First-principles data

| formula | symmetry | case | method | result |
|---|---|---|---|---|
| hexagonal Cu2ZrSn(11-20) surface | P6_3/mmc, no. 194 | - | RPBE | RPBE ΔE_ads(*O) -0.96 eV; CO adsorption energy using the revised PBE functional of Hammer, Hansen and Nørskov -1.15 eV; O adsorption energy minus CO adsorption energy (RPBE) 0.19 eV |
| hexagonal SrNi3Ge2(0001) surface | P6_3/mmc, no. 194 | - | RPBE | RPBE ΔE_ads(*O) -1.168 eV |
| trigonal Ta4CoC2(0001) surface | P-3m1, no. 164 | slab: large | RPBE | RPBE ΔE_ads(*O) -2.267 eV |
| ScRhSi | Pnma | (101) surface | RPBE | RPBE ΔE_ads(*O) -1.86 eV |